Calculated properties

GaCa<sub>3</sub>As<sub>3</sub> (space group Pnma)
functional: r2SCAN
net spin moment: 0.00 μ_B/atom

GaCo<sub>4</sub>Fe<sub>2</sub>Ti<sub>3</sub>Ge<sub>2</sub> (space group P3m1)
functional: r2SCAN
net spin moment: 0.00 μ_B/atom